Calculated properties

r2SCAN with half a core hole predicts that an O atom (neighbours Ga at 1.82 Å (which has 4 O), Ga at 1.96 Å (5 O), In at 2.09 Å (5 O)) in amorphous indium gallium zinc oxide with an atomic ratio of In:Ga:Zn = 4:2:3 (defect-free, quenched sample 5, 1 eV broadening, energy scale calibrated to ZnO's measured peak) (remark: such values missed their lab check; a learned potential made the glass) has an E_onset (O K-edge, σ = 0.25 Mb) of 532.22 eV, a normalized first moment of the O K-edge XAS spectrum over 528–548 eV of 538.84 eV, a X-ray absorption peak energy E_p (O K edge, 1st of 2 peaks) of 535.5 eV and a position of the 2nd of 2 oxygen K-edge absorption peaks of 538.5 eV.
PBEsol ΔSCF on r2SCAN geometries gives Be on Ga's site next to Si on In's site in CuAu-I ordered InGaAs2 (P-4m2) (In and Ga in alternate (001) planes (the real alloy is mostly random), charge 0, atom: As with 1 Si at 2.40 Å, 1 Be at 2.41 Å, 1 Ga at 2.53 Å and 1 In at 2.65 Å, 2.4 Å from the defect) (remark: such values missed their lab check; one k-point can split like atoms by about 0.3 eV) an As 3d XPS chemical shift relative to the defect-free host of 0.20 eV.
HSE06-D3(BJ)//r2SCAN+rVV10 gives the reaction O-H* + Ta(NMe2)5 → O-Ta(NMe2)4* + HNMe2 (first ligand exchange) on hydroxylated monoclinic HfO₂(001) with 7.6 bridging OH/nm² (1.06 nm² cell) (remark: not checked against measurements) a binding energy before reaction (negative if bound) of -1.39 eV, an energy of reaction between isolated reactants and isolated products of -1.23 eV, an E_rxn at the most stable site found (separated products vs. separated reactants) of -1.95 eV, a product-complex energy relative to the separated reactants (products adsorbed, not yet desorbed) of -1.36 eV and a product desorption energy of 0.13 eV.
PBEsol on HSE06 geometries gives a Zn_Al-Zn_Al pair in wurtzite aluminium nitride (charge -1, spin 1/2, about Cs symmetry, nucleus: Zn with 4 N at 1.99 to 2.04 Å, part of the defect, 2.03 Å from the atom with the most spin) a C_Q(⁶⁷Zn) of 19.8 MHz and a spin-up minus spin-down electron count in the atom's Voronoi cell of 0.048 electrons.
r²SCAN predicts that an O atom (neighbours Zn at 1.93 Å (which has 4 O), Zn at 1.96 Å (4 O), Ga at 2.00 Å (5 O), Ga at 2.08 Å (5 O); 2.51 Å from the defect) at interstitial H (charge -1; as H on metal; nearest metals Ga at 1.6 Å, Zn at 2.3 Å, Zn at 2.4 Å, Ga at 2.7 Å and Zn at 3.1 Å) in amorphous indium gallium zinc oxide with an atomic ratio of In:Ga:Zn = 1:3:2 (remark: such values missed their lab check; a learned potential made the glass; usually not the lowest form at this charge) has a C_Q(¹⁷O) of 2.29 MHz and an EFG tensor asymmetry of 0.78.
RPBE//rev-vdW-DF2 gives the reaction Ni(Me-amd)2* → Ni(CH3NC(CH3)NCH2)(Me-amd)* + H* on Al/Ni-terminated NiAl(110) precovered with 1.8 CH3CH(CH2)CH3 per nm² (1.64 nm² cell, Me-amd: N,N'-dimethylacetamidinate) an activation energy from the adsorbed reactant of 1.55 eV, an E_TS relative to the gas-phase reactant of 0.69 eV and a transition-state destabilization relative to the clean surface, both energies referenced to the gas (positive = less stable) of 0.13 eV.
r²SCAN predicts that Re_Hf in hafnium zirconate (#2) (an ordered alloy) has a net atomic charge of Re from Bader analysis, defect charge state +3 of 3.07 e, a net atomic charge of Re from Bader analysis, defect charge state +2 of 2.84 e, a net atomic charge of Re from Bader analysis, defect charge state +1 of 2.59 e, a net atomic charge of Re from Bader analysis, defect charge state 0 of 2.28 e, a net atomic charge of Re from Bader analysis, defect charge state -1 of 1.89 e and a net atomic charge of Re from Bader analysis, defect charge state -3 of 1.08 e.
PBEsol ΔSCF on HSE06 geometries gives a Si atom (bonded to 4 O at 1.62 to 1.65 Å; 2.8 Å from the defect's centre; 1.1 Å into the amorphous SiO2 from the interface) at an O vacancy with added H (charge +1; 1.0 Å into the amorphous InGaZnO4 from the interface) in a stack of a-SiO₂/a-InGaZnO₄ stack (model 2) (remark: atoms' shifts narrowly missed their lab check; one small model of the interface; includes a wider rearrangement of the stack; the frozen core made Si's shifts 12% too large in test molecules) an E_B(Si 2p, with defect) − E_B(Si 2p, same atom without defect) of 0.78 eV, a Si 2p core-level shift in the initial-state approximation, with respect to the same atom in the absence of the defect of 0.70 eV and a Si 2p chemical shift due to final-state effects, relative to the same atom in the defect-free system of 0.08 eV.